Computed values

r2SCAN+rVV10 predicts that a Ga-for-Mg substitution (Ga(Mg)) in ordered Mg0.5Zn0.5Se in P-4m2 (ordered alloy) (remark: this charge state isn't settled) has a distance from the Ga atom to its nearest neighbour, Se (charge 0) of 2.60 Å and a displacement of the Ga atom from the lattice site (charge 0) of 0.01 Å.